According to GGA-PBEsol, In at the fcc Cu Σ7(111) twist grain boundary (one solute atom per 1.16 nm²) (remark: the same calculation in r2SCAN missed its lab check) has a segregation energy at the preferred site with respect to the substitutional position in bulk Cu (negative = exothermic) of -0.27 eV.
At the RPBE level, argon at the coincidence-lattice interface of copper (111) with the nitrogen-terminated (111) face of TiN (one solute atom per 0.66 nm², matched at 4:3 surface cells, rotated by 30°, TiN strained by -2.4% and -2.4%) (remark: not checked against measurements; an idealized interface, with no sites tried inside the TiN) shows a segregation energy at the preferred site with respect to the substitutional position in bulk Cu (negative = exothermic) of -0.90 eV.